Calculated properties

- Pd2AgHg (P4/mmm, No. 123), (212) surface: r2SCAN surface energy per unit area 1.18 J/m2
- CaSn(OH)2S2 (P-3m1, No. 164), (10-13) surface: r²SCAN+rVV10 surface energy per unit area 0.50 J/m2
- 4H-ZnS, (11-20) surface: r2SCAN surface energy per unit area 0.52 J/m2
- Rb3CuTiS4 (C2221, No. 20), (021) surface: r2SCAN surface energy per unit area 0.17 J/m2
- K2GeH2 (P-1, No. 2), (010) surface: r2SCAN surface energy per unit area 0.15 J/m2
- Sb3AsO6 (R-3m, No. 166), (12-32) surface: r²SCAN+rVV10 surface energy per unit area 0.26 J/m2
- Y4Al2O (I4/mmm, No. 139), (001) surface: r2SCAN surface energy per unit area 0.78 J/m2
- osarsite (OsAsS) (P21/c), (10-1) surface: r2SCAN surface energy per unit area 1.71 J/m2
- GaGe6As (I-42m), (001) surface: r2SCAN surface energy per unit area 0.85 J/m2
- Li2SiAs2 (Fdd2), (121) surface: r2SCAN surface energy per unit area 0.69 J/m2
- SmAcBe2O5 (C2), (111) surface: r2SCAN surface energy per unit area 1.25 J/m2
- ZrNb3In2C2 (P3m1), (0001) surface: r2SCAN surface energy per unit area 1.87 J/m2
- Mg3V2O8 (Cmce), (120) surface: r2SCAN surface energy per unit area 1.13 J/m2
- GaAl2Si2As3 (P63mc), (11-21) surface: r²SCAN+rVV10 (remark: may be polar) surface energy per unit area 1.14 J/m2
- La3Ti2Ge4N11 (P4, No. 75), (120) surface: r2SCAN (remark: may be polar) surface energy per unit area 1.55 J/m2
- Cu3Ge15O26 (P1, No. 1), (001) surface: r2SCAN surface energy per unit area 0.22 J/m2
- TlTaO3 (P21/c), (100) surface: r2SCAN surface energy per unit area 0.21 J/m2
- RbAsOF2 (P212121, No. 19), (101) surface: r2SCAN surface energy per unit area 0.19 J/m2
- antiperovskite La3InO, (110) surface: r2SCAN surface energy per unit area 1.11 J/m2
- Mg2SnGeP4 (I-4, No. 82), (211) surface: r2SCAN surface energy per unit area 0.90 J/m2
- cubic pyrochlore Bi2Ti2O7, (331) surface: r2SCAN surface energy per unit area 0.63 J/m2
- Ba2TiO4 (P21/c, No. 14), (10-3) surface: r2SCAN surface energy per unit area 0.71 J/m2
- (SF3)(BF4) (I-42m, No. 121), (411) surface: r²SCAN+rVV10 surface energy per unit area 0.07 J/m2
- Ba2Te7O16 (C2, No. 5), (100) surface: r2SCAN surface energy per unit area 0.33 J/m2